{"formula": "one Co atom on free-standing monolayer h-BN with a six-atom hole (one ring)", "xc": "r2SCAN+rVV10", "remark": "not checked against measurements; the atom falls into the opening, which then holds it; leaving the opening costs more", "barrier to pass through the sheet from where it lands [eV]": 0.00}
{"formula": "Li single atom on suspended monolayer h-BN with a single V_N defect", "xc": "rev-vdW-DF2 on r2SCAN+rVV10 geometries", "remark": "not checked against measurements", "barrier to pass through the sheet from where it lands (from above) [eV]": 3.02, "barrier to pass through the sheet from where it lands (from below) [eV]": 3.01}
{"formula": "one Se atom on free-standing pristine hexagonal bilayer SiO2", "xc": "RPBE-D3(0) on r2SCAN+rVV10 geometries", "remark": "r2SCAN+rVV10 missed the one such barrier measured; the atom probably desorbs more easily than it passes; partly strain, at r2SCAN+rVV10's lattice constant", "barrier to pass through the sheet from where it lands [eV]": 1.47}
{"formula": "lone Na atom on a substrate-free pristine hexagonal bilayer SiO2 membrane", "xc": "rev-vdW-DF2 on r2SCAN+rVV10 geometries", "remark": "not checked against measurements", "barrier to pass through the sheet from where it lands [eV]": 0.75}